Calculated properties

r2SCAN+rVV10 predicts that tetragonal Tl4HgI2Br4 [P4/mnc, #128] has a theoretical density of 7.31 g/cm³, an energy relative to competing phases of 6 meV/atom and an atomization energy per atom of 2.51 eV/atom. DFT (r2SCAN) predicts that monoclinic Li2Sc3O5 [C2/m, #12] has a theoretical density of 3.75 g/cm³, an energy relative to competing phases of 27 meV/atom, an atomization energy per atom of 6.16 eV/atom and a N(E_F) of 0.21 per eV per atom. DFT (r2SCAN) predicts that rhombohedral Cu3Se8 [R-3, #148] has a theoretical density of 6.02 g/cm³, an energy relative to competing phases of 73 meV/atom, an atomization energy per atom of 2.94 eV/atom and a N(E_F) of 0.77 per eV per atom. DFT (r2SCAN) predicts that Ra3Mg2Hg [P-3m1] has a theoretical density of 5.93 g/cm³, an energy relative to competing phases of 51 meV/atom, an atomization energy per atom of 1.52 eV/atom and a N(E_F) of 0.66 per eV per atom.